{"formula": "unpassivated AlN(10-10) surface", "case": "etch step *NH2 + *NH → *N + NH3(g) (NH3 forming from NH2 and a neighbouring NH; once the site has reacted with 3 HF), 0.93 nm² cell", "xc": "HSE06-D3(BJ)//r2SCAN+rVV10", "remark": "not checked against measurements; a better way to the gas may need less", "energy to desorb the gaseous product [eV]": 2.15}
{"formula": "pair of neutral F and Zr atoms in vacuum", "case": "lowest electronic state found, positive if the Zr end is positive", "xc": "scalar-relativistic r2SCAN", "dipole moment μ at an interatomic distance of 1 Å [D]": -3.07, "dipole moment μ at an interatomic distance of 1.1 Å [D]": -2.49, "dipole moment μ at an interatomic distance of 1.2 Å [D]": -1.70, "dipole moment μ at an interatomic distance of 1.3 Å [D]": -2.02, "dipole moment μ at an interatomic distance of 1.4 Å [D]": -1.37, "dipole moment μ at an interatomic distance of 1.5 Å [D]": 0.67}
{"formula": "H atom transfer from adsorbed HN(CH3)2 to the Si-terminated CoSi2(111) surface, leaving N(CH3)2*", "xc": "rev-vdW-DF2", "remark": "this method missed its lab check", "energy barrier for the surface reaction from the adsorbed initial state [eV]": 0.92, "E_TS relative to the gas-phase reactant [eV]": -0.32}
{"formula": "monoclinic gallia", "case": "Sn_Ga, on the 4i site with 6 O neighbours at a mean 2.00 Å", "xc": "r2SCAN", "nearest-neighbor Sn-O distance (charge state +1) [Å]": 2.02, "displacement of Sn from the lattice site in charge state +1 [Å]": 0.01}
{"formula": "amorphous In-Zn oxide (In:Zn = 1:5)", "case": "O atom (neighbours Zn at 1.97 Å (which has 4 O), Zn at 2.02 Å (4 O), Zn at 2.04 Å (4 O), Zn at 2.12 Å (3 O); 2.35 Å from the defect) with the most spin in its sphere at an O vacancy holding two H (charge +1; as two H on metals; the missing O was bonded to 4 Zn; nearest metals Zn at 1.8 Å, Zn at 1.9 Å, Zn at 2.3 Å, Zn at 2.4 Å and Zn at 3.1 Å)", "xc": "LAK on r2SCAN geometries", "remark": "a learned potential made the glass; the structure isn't a minimum in HSE06; this form is never the stable one in HSE06", "Fermi contact coupling A_iso of ¹⁷O [MHz]": -43.0, "principal value of A(¹⁷O) with the smallest magnitude [MHz]": -16.0, "principal value of A(¹⁷O) with the second-largest magnitude [MHz]": -16.0, "¹⁷O HFC tensor principal value of greatest magnitude [MHz]": -96.0}
{"formula": "Al_Hf–V_O complex at the 180° (010) domain wall in orthorhombic Pca2_1 Hf0.5Zr0.5O2", "case": "with the tetragonal pattern kept and the polar layers in register, cations ordered in planes that alternate along c, charge +1, defect at (0, 0, 0) and (-0.25, -0.25, 0.25) of the non-polar parent's cell, 3-fold O site, one defect per 53 Å² of wall, wall moving with oxygen staying in its cation tetrahedron", "xc": "LDA on r2SCAN+rVV10 geometries", "remark": "not checked against measurements; the wall slides freely from some places; only estimated from the clean wall's barrier; uncorrected for its images' field, which can attract the wall", "overall DW propagation barrier across the defect site (easier direction) [eV]": 1.301, "overall DW propagation barrier across the defect site (harder direction) [eV]": 1.378}
{"formula": "O-deficient orthorhombic Pca2_1 HfO2 with uncompensated vacancies on 1.56% of the O sites", "case": "(001) film at +2% biaxial strain, Hf32O63 cell, single domain, axis 1 the long one and 3 along the polarization as counted from fluorite", "xc": "r2SCAN", "remark": "not checked against measurements", "e33 [C/m²]": -2.09, "e31 [C/m²]": -3.19, "e32 [C/m²]": -1.83, "e15 [C/m²]": -0.62, "e24 [C/m²]": 0.42}
{"formula": "equilibrium in water between reactants [GeCl2(OH)3]⁻ + Cl⁻ + H⁺ and products [GeCl3(OH)2]⁻ + H2O", "xc": "ωB97M-V/SMD//B3LYP-D4 with no outer waters and a literature proton hydration energy", "remark": "not checked against measurements, and ωB97M-V/SMD's mean absolute error on binding constants is 8.1 log units", "log_10 K (25 °C)": 1.8, "Δ_rG° at 25 °C [kJ mol⁻¹]": -10.2}
{"formula": "silicon", "case": "Ti_i, charge +2, spin 1, about C3v symmetry, nucleus: Si with 4 Si at 2.34 to 2.47 Å and 1 Ti at 2.48 Å, 2.48 Å from the atom with the most spin, mean of 3 alike", "xc": "HSE06", "remark": "the isotropic part lacks core polarization", "eigenvalue of A(²⁹Si) closest to zero [MHz]": 15.5, "²⁹Si principal hyperfine coupling constant (intermediate in magnitude) [MHz]": 17.9, "largest-magnitude principal value of the ²⁹Si hyperfine tensor [MHz]": 18.3}
{"formula": "β-Si3N4(0001) with 6.0 OH and 6.0 NH per nm², carrying the product of Ru(dmbd)(CO)3 → Ru(dmbd)(CO)2* + CO", "case": "reaction Ru(dmbd)(CO)2* + H2 → RuH(CO)2(dmbd·H)*, 1.50 nm² cell", "xc": "HSE06-D3(BJ)//r2SCAN+rVV10", "remark": "not checked against measurements; a lower path may exist; the saddle may be that of another motion; the slab has a lower form", "activation energy E_a referenced to the adsorbed state [eV]": 0.86, "TS energy relative to separated reactants [eV]": 0.76}
{"formula": "gas-phase reaction GaH3 + H2O → GaH2(OH) + H2", "xc": "ωB97M(2)//PBE0-D3(BJ)", "remark": "not checked against measurements", "ΔH_rxn at 298 K [kJ mol⁻¹]": -56.5}
{"formula": "bare Ru(0001)", "case": "C atom (bonded to 3 H and O; one of 4 alike) of intact adsorbed Hf(OMe)4, coverage 0.99 per nm²", "xc": "PBEsol ΔSCF on r2SCAN+rVV10 geometries", "remark": "its lab check passed, but had no case like this; the hole is probably overscreened in this small cell; a charge-transfer final state, so the main line may lie higher", "binding energy of the C 1s photoemission line (zero at the Fermi level, calibrated using one measured line) [eV]": 286.55}
{"formula": "near-interface O vacancy in HfO2/Si(001)", "case": "0.3 Å into the amorphous HfO2 from interface 1, the upper (001) face of Si against HfO2, total charge 0, reaction: among the atoms of the O vacancy + H2, a step that breaks Si-H, Si-H and O-Hf and forms Si-H and Si-H", "xc": "RPBE + transition-state theory with a kT/h prefactor", "remark": "one path at one site in one model; a more direct path may be much lower; not checked against measurements", "log10 k_f (k_f in s⁻¹, ZPE-corrected) at 125 °C": 2.3, "log10 k_f (k_f in s⁻¹, ZPE-corrected) at 400 °C": 6.8, "log10(k_reverse [s⁻¹]) at 125 °C, incl. ZPE": 6.1, "log10(k_reverse [s⁻¹]) at 400 °C, incl. ZPE": 9.1}
{"formula": "cubic ruthenium aluminide", "sg": "No. 221", "case": "ledge along [011] on the (100) surface terminated by the Al layer, unreconstructed, one layer high, from the vicinal (3 -1 1) surface with terraces 6.3 Å wide, third lowest-energy edge termination in PBEsol at midway chemical potentials, whose least coordinated atom is Al with 7 neighbours, with 1 fewer Al atom per period than the crystal and its terraces would have, for the Al atom with 10 neighbours within 3.09 Å", "xc": "PBEsol", "atomic shift from the bulk-truncated position perpendicular to the vicinal plane (positive toward the vacuum) [Å]": -0.07, "average change from bulk in the lengths of bonds to neighboring atoms [%]": -0.8}
{"formula": "complexed product pair [Si(OH)(OSiH3)3···CH3OC(CH3)O] from the reaction of CH3C(O)OH with Si(OCH3)(OSiH3)3 in the gas phase", "case": "singlet; second reactant: a molecular model of a methoxy group; surface modeled: silica", "xc": "ωB97X-D3(BJ)", "separation of the carbon and oxygen atoms between which the reaction forms a bond [Å]": 1.44, "Mayer bond order (MBO) of the C–O bond created during the reaction": 0.88}
{"formula": "amorphous SiO2 layer between (110)-oriented molybdenum electrodes with an additional 1.8 oxygen atoms per square nanometre", "case": "O atom (bonded to 2 Si at 1.62 to 1.63 Å with an angle of 126°; 4.2 Å into the amorphous SiO2 from the electrode's outer plane) in a stack", "xc": "LAK ΔSCF on r2SCAN geometries", "remark": "atoms' shifts narrowly missed their lab check; one small model of the interface; the stack has a lower, rebuilt form; the oxide's binding energies are probably too high", "oxygen 1s photoelectron binding energy E_b below the Fermi level, calibrated to one experimental reference line [eV]": 532.52}
{"formula": "α-cristobalite SiO2(101) surface with 4.9 single silanol groups per nm²", "case": "band of the O-H stretch of OH bonded to Si (the higher in wavenumber of 2 such; 2 modes per cell) at the reacting site after the step Hf-O-H* + HfCl4 → Hf-O-HfCl3* + HCl (earlier: HfCl4 binds at O-H and loses Cl as HCl, then H2O replaces the grafted group's Cl with OH, releasing HCl (three times)), 1.6 nm² cell", "xc": "PBEsol", "remark": "not checked against measurements; the product may have lower forms; rough, from few k-points", "in-plane IR intensity per cell (x + y) [km/mol]": 600}
{"formula": "clean Ir(111)", "case": "surface Ir atom (bonded to 9 Ir, and to Ga of the adsorbate; level with the adsorbate-free surface's top heavy atom; one of 3 alike) beside reacted GaMe3 (split into CH3Ga (on Ir) and 2 × CH3 (on Ir)), coverage 0.98 per nm²", "xc": "r2SCAN on r2SCAN+rVV10 geometries", "remark": "other products may be lower", "ground-state QTAIM charge of Ir [e]": -0.22, "Bader atomic charge q(Ir) in the core-hole final state, hole charge counted [e]": -0.35}
{"formula": "monoclinic HZO", "sg": "No. 7", "case": "N_i, polar orthorhombic phase, Hf and Zr in alternate (001) planes, charge +2, spin 1/2, about C1 symmetry, nucleus: Hf with 7 O at 1.97 to 2.27 Å and 1 N at 2.37 Å, 2.37 Å from the atom with the most spin", "xc": "PBEsol on HSE06 geometries", "remark": "the isotropic part lacks core polarization", "Hf-177 isotropic HFCC [MHz]": -1.13, "¹⁷⁷Hf anisotropic hyperfine parameter b (A∥ = a + 2b) [MHz]": 2.27}
{"formula": "pair of neutral Mo and Te atoms in vacuum", "case": "lowest electronic state found, relative to the separate atoms", "xc": "scalar-relativistic r2SCAN", "remark": "not checked against measurements", "interaction energy ΔE_int at 0.35 Å [eV]": 8491.8, "interaction energy ΔE_int at 0.4 Å [eV]": 5833.0, "interaction energy ΔE_int at 0.45 Å [eV]": 4193.1, "interaction energy ΔE_int at 0.5 Å [eV]": 3118.3, "interaction energy ΔE_int at 0.6 Å [eV]": 1794.8, "interaction energy ΔE_int at 0.7 Å [eV]": 1038.7}
{"formula": "Mg_Al–V_N complex at the 180° (10-10) domain wall in wurtzite AlN", "case": "the zigzag inversion boundary IDB*, charge +2, defect at (0.333, 0.667, 0) and (-0.333, 0.333, 0) of the non-polar parent's cell, one defect per 93 Å² of wall", "xc": "LDA on r2SCAN+rVV10 geometries", "remark": "not checked against measurements; uncorrected for its images' field, which can attract the wall", "binding energy between defect and domain wall, E_b > 0 for attraction [eV]": 0.584, "abs(E_domain 1 − E_domain 2) of the defect [eV]": 0.000}
{"formula": "cubic gallium(III) arsenide", "sg": "No. 216", "case": "in tension along [110], other stresses relaxed", "xc": "r2SCAN", "stored elastic energy at 30% elongation [meV/atom]": 390.6, "stored elastic energy at 32.5% elongation [meV/atom]": 429.2}
{"formula": "substitutional B on Si sites at the (131) twin boundary of C54-TiSi2", "case": "one solute atom per 0.73 nm², with a the shortest axis and c the longest", "xc": "r2SCAN", "remark": "not checked against measurements", "Rice-Wang change in work of separation per solute atom, solute at its most stable site on either fracture surface (negative if embrittling) [eV]": -0.10, "change in work of separation per unit area (solute at its most stable site on either fracture surface) [J/m²]": -0.02, "E(solute at its most stable site on either fracture surface) − E(solute substituted in bulk TiSi2) [eV]": -1.19}
{"formula": "the reaction CH3CCHCCH2* → CH2CCHCCH2* + H* on Al/Rh-terminated RhAl(110)", "xc": "optB88-vdW//rev-vdW-DF2", "remark": "not checked against measurements", "reaction energy at infinite separation of the adsorbed species [eV]": -0.05}
{"formula": "non-crystalline Ga-Zn oxide of metal composition Ga:Zn = 1:1", "case": "Ga atom (bonded to 4 O; 3.06 Å from the defect) at an O vacancy (charge +2; the missing O was bonded to 2 Ga and 2 Zn; nearest metals Ga at 2.5 Å, Zn at 2.6 Å, Zn at 3.0 Å, Ga at 3.1 Å and Zn at 3.1 Å)", "xc": "LAK on r2SCAN geometries", "remark": "such values missed their lab check; a learned potential made the glass", "⁷¹Ga quadrupole coupling constant (C_Q) [MHz]": -24.2}
{"formula": "TiO2 in the α-PbO2 structure with 2 Ti replaced by Bi and 1 oxygen vacancy in a cell of 16 formula units", "case": "lowest arrangement found, stress-free, space group P1", "xc": "r2SCAN+rVV10", "remark": "not checked against measurements; the α-PbO2-type cell is partly reconstructed; the α-PbO2-type cell's phonons weren't tested", "mean distance between titanium and its coordinating neighbours [Å]": 1.935, "effective coordination number (ECoN) of Ti": 5.3, "mean distance between bismuth and its coordinating neighbours [Å]": 2.213, "effective coordination number (ECoN) of Bi": 4.8}
{"formula": "abstraction reaction SiH(CH3)3 + H → Si(CH3)3 + H2 in the gas phase", "xc": "r2SCAN-D4//ωB97X-D3(BJ)", "Δ_rH(298 K) [kJ mol⁻¹]": -51.7}
{"formula": "the gas-phase silylation TaF5 + SiH4 → Ta(SiH3)F4 + HF", "xc": "transition-state theory with Eckart tunneling on ωB97M-V//ωB97X-D3(BJ)", "remark": "not checked against measurements", "log10 P_rxn (per collision, T = 100 °C, high-pressure limit)": -29.6, "log10 P_rxn (per collision, T = 200 °C, high-pressure limit)": -24.0, "log10 P_rxn (per collision, T = 300 °C, high-pressure limit)": -20.2, "log10 P_rxn (per collision, T = 400 °C, high-pressure limit)": -17.6}
{"formula": "an O vacancy with added NH near the interface of amorphous SiO2 on amorphous InGaZnO4 (model 2)", "case": "1.2 Å into the amorphous InGaZnO4 from interface 1", "xc": "HSE06", "remark": "one site in one model; shallow levels aren't counted", "stable charge state at the VBM of amorphous InGaZnO4 [e]": 1, "equilibrium charge state at E_F = E_C in a-InGaZnO4 [e]": 0.00}
{"formula": "Ni atom at an interstitial site inside a suspended 2H-MoSe2 monolayer", "xc": "r2SCAN+rVV10", "remark": "the same atoms are lower as another defect; such values missed their lab check", "acceptor level (−/0) above E_v [eV]": 1.64, "acceptor level (−/0) below E_c [eV]": -0.07, "defect level ε(0/-1) with respect to the vacuum level [eV]": -3.94}
{"formula": "gaseous Y(EtCp)2", "case": "name: bis(ethylcyclopentadienyl)yttrium", "xc": "ωB97X-D3(BJ)", "shortest center-to-ligand Y-C distance [Å]": 2.604, "longest Y(center)–C(ligand) distance [Å]": 2.621, "EtCp-Y-EtCp angle [degrees]": 138}
{"formula": "gas-phase dissociation Ir(Me-amd)2⁻ → Ir(Me-amd)⁻ (rearranged) + Me-amd", "case": "Me-amd: N,N'-dimethylacetamidinato", "xc": "ωB97M-V//ωB97X-D3(BJ)", "remark": "not checked against measurements; includes a large, rough spin-orbit shift; more diffuse functions might bind the anion more", "ΔE of dissociation at 0 K [eV]": 4.20}